First-principles data

Compound & Theory & Remark & Average Born effective charge of As [e] & Average Born effective charge of Sb [e] & Average Born effective charge of Se [e] & Average Born effective charge of Si [e] \\
\hline
amorphous Se$_{58}$Si$_{27}$Sb$_8$As$_7$ & r2SCAN+rVV10 & a learned potential made the glass & 0.08 & 1.68 & -1.28 & 2.15 \\